Simulation summary

At the r2SCAN level, Ga6S7 (gallium sulfide) (P2_1/m) shows a net spin moment of 0.00 Bohr magnetons per atom. According to r2SCANh, ordered Na0.5Li0.5O (P6_3/mmc) has a net spin moment of 0.00 Bohr magnetons per atom.